DFT results

ZrMo2O8 in C2/c, -1% uniaxial strain along [100]; r2SCAN; strain energy Es: 0.388 meV/atom; uniaxial normal stress (compression negative): -0.931 GPa
orthorhombic lanthanum gallate in Pnma, +2.4% shear deformation between [100] and [010]; BEEF-vdW; strain energy Es: 2.136 meV/atom; shearing stress: 2.301 GPa
eta-AuSn₄ in Ccce, +3% axial strain in the [100] direction; r2SCAN (remark: doubtful); strain energy Es: 3.845 meV/atom
β-Al2TiO5 in Cmcm, +1.5% biaxial strain in the (100) plane, other dimensions held; PET-MAD-S 1.6 (machine-learned potential); strain energy Es: 5.595 meV/atom; direction-averaged in-plane stress σip (positive for tension): 5.610 GPa
Mg₂Zn₂SSe₃ in P3m1, +2% axial strain in the [112̄0] direction; PBEsol; strain energy Es: 1.586 meV/atom; uniaxial normal stress (compression negative): 1.076 GPa
chalcopyrite magnesium silicon nitride, under biaxial strain of +1% in the (001) plane; PBEsol; strain energy Es: 0.997 meV/atom; direction-averaged in-plane stress σip (positive for tension): 1.514 GPa
Ta₄FeCo in I422, +4.5% shear deformation between [110] and [001]; EAM (force field); strain energy Es: 5.263 meV/atom; shearing stress: 2.420 GPa
InGa2Al3As6 in P3m1, +3% biaxial strain in the (0001) plane; PET-OMAD-S+D3(BJ) (machine-learned potential); strain energy Es: 18.17 meV/atom; direction-averaged in-plane stress σip (positive for tension): 3.994 GPa
open-framework Si (Si24) in Cmcm, +1% biaxial strain in the (010) plane, other dimensions held; LDA; strain energy Es: 2.500 meV/atom; direction-averaged in-plane stress σip (positive for tension): 1.856 GPa
Rb₂BiSbO₄ in C2, +3% axial strain in the [100] direction; PBEsol; strain energy Es: 1.884 meV/atom; uniaxial normal stress (compression negative): 0.959 GPa
SiC (silicon carbide) in P4₂/mnm, -2% axial strain in the [100] direction; Tersoff (force field); strain energy Es: 4.547 meV/atom; uniaxial normal stress (compression negative): -6.889 GPa
Cu₂SiO₃ in Cmc2₁, under biaxial strain of +1.6% in the (100) plane, other dimensions fixed; r²SCAN+D3(BJ); strain energy Es: 7.634 meV/atom; direction-averaged in-plane stress σip (positive for tension): 6.011 GPa